Computed values

PBEsol+DMFT predicts that RuPt2AgCu4 in R-3m, #166 ((11-20) biaxial strain, ε = +1.5%) has a maximum PM-phase persistent d-shell moment of 0.824 μ_B, a largest equal-time local magnetic moment of any d shell of 1.687 μ_B and a ratio of the quasiparticle effective mass to the band mass of 1.424. PBEsol+DMFT predicts that NbPt4Se8Te2 in P3m1, #156 (at a pressure of 1 GPa) has a maximum PM-phase persistent d-shell moment of 0.301 μ_B, a largest equal-time local magnetic moment of any d shell of 1.769 μ_B and a ratio of the quasiparticle effective mass to the band mass of 1.115.